Simulation summary

[WC] Cs3RbSc4S8 in R3m (remark: doubtful: it includes the strain energy of another functional's geometry): heat of formation = -2.0 eV atom⁻¹
[PBEsol] GaPd8Te2 in #2 (remark: doubtful: it relaxed to a cell whose proportions differ from the given one's by over 8%): heat of formation = -0.4 eV atom⁻¹
[PET-OMat-S+D3(BJ) (machine-learned potential)] Ag2SrBaSb2Se6 in #6: heat of formation = -0.8 eV atom⁻¹
[r2SCAN+D3(BJ)] CuLi5O4 in #2: heat of formation = -1.7 eV atom⁻¹
[HSE06] Cs3TlGa2O6 in C2/m: heat of formation = -1.2 eV atom⁻¹
[HSE06] lithium hexafluoroantimonate in #148 (remark: doubtful: it includes the strain energy of another functional's geometry): heat of formation = -2.6 eV atom⁻¹
[PBEsol] zircon-type scandium vanadate: heat of formation = -3.0 eV atom⁻¹
[PET-OMAD-S (machine-learned potential)] MgGeSbAs in I212121: heat of formation = -0.1 eV atom⁻¹
[PBEsol] PbAgAsS3 in #14: heat of formation = -0.3 eV atom⁻¹
[PET-MAD-S 1.6 (machine-learned potential)] Ge4SeSTe2, nanosheet (remark: doubtful: it relaxed to a cell whose proportions differ from the given one's by over 8%): heat of formation = 0.0 eV atom⁻¹
[PBEsol] SrCuTaS4 in P21/m: heat of formation = -1.1 eV atom⁻¹
[r2SCAN] Ti15In6Bi2As in Fmmm: heat of formation = -0.3 eV atom⁻¹
[r2SCAN+D3(BJ)-ATM] CdZnZr4O in #2 (remark: doubtful: it includes the strain energy of another functional's geometry): heat of formation = -1.0 eV atom⁻¹
[PBEsol] Li2YO6I in R-3: heat of formation = -1.9 eV atom⁻¹
[PET-OMAD-S+D3(BJ) (machine-learned potential)] Bi2Sb2S3Te3 in #6: heat of formation = -0.3 eV atom⁻¹
[SevenNet-l3i5 (machine-learned potential)] GaInLa2O6 in #14: heat of formation = -2.6 eV atom⁻¹
[PBEsol] Ba3O2 in #109: heat of formation = -2.1 eV atom⁻¹
[TM] CaMnSb2 in P4/nmm (remark: not the ground state; doubtful: it includes the strain energy of another functional's geometry): heat of formation = -0.5 eV atom⁻¹
[PBEsol] ZnBeTe2 in #122: heat of formation = -0.4 eV atom⁻¹
[r2SCAN+rVV10] Ca2MgRh2 in P4/mbm (remark: doubtful: it includes the strain energy of another functional's geometry): heat of formation = -0.3 eV atom⁻¹
[HSE06] In2Pd8La in #2 (remark: doubtful: it includes the strain energy of another functional's geometry): heat of formation = -0.7 eV atom⁻¹
[MACE-MPA-0 (machine-learned potential)] Sn2Au3 in #43: heat of formation = -0.1 eV atom⁻¹
[BEEF-vdW] Ag6Cu in Immm (remark: doubtful: it includes the strain energy of another functional's geometry): heat of formation = 0.1 eV atom⁻¹
[RPA@r2SCAN] Ag2Cd2Pt in #8: heat of formation = -0.2 eV atom⁻¹
[rVV10] MoNbSe4 in #51: heat of formation = -0.7 eV atom⁻¹
[TM] MoVTa in #129 (remark: doubtful: it includes the strain energy of another functional's geometry): heat of formation = -0.1 eV atom⁻¹
[PBEsol] NaK4At5 in #166: heat of formation = -1.4 eV atom⁻¹
[MACE-MPA-0 (machine-learned potential)] CuAu2Sc3 in #123: heat of formation = -0.6 eV atom⁻¹
[PET-OMAD-S (machine-learned potential)] Au7Cu2 in P-62m: heat of formation = 0.0 eV atom⁻¹
[r2SCAN+SOC] CuLaCa2 in #99 (remark: doubtful: it includes the strain energy of another functional's geometry): heat of formation = 0.0 eV atom⁻¹
[MACE-MPA-0 (machine-learned potential)] Al6As5Se in C2/m: heat of formation = -0.3 eV atom⁻¹
[PET-OMat-S (machine-learned potential)] PtHf2Si2 in #127: heat of formation = -0.9 eV atom⁻¹